Within DD-PBE0 + transition-state theory with r²SCAN prefactors, hydrogen interstitial in low-density a-InGaZnO₄ with a density of 4.75 g cm⁻³ (number of atoms: 168, sample index: 5) (remark: a learned potential made the glass; the activation energy is too high, to judge by measurements) is found to have a lg(D / cm² s⁻¹) at 100 °C, Fermi level at EC, with trapping at charge -1 of -29.1, a lg(D / cm² s⁻¹) at 200 °C, Fermi level at EC, with trapping at charge -1 of -23.2, a lg(D / cm² s⁻¹) at 300 °C, Fermi level at EC, with trapping at charge -1 of -19.3 and a lg(D / cm² s⁻¹) at 400 °C, Fermi level at EC, with trapping at charge -1 of -16.6.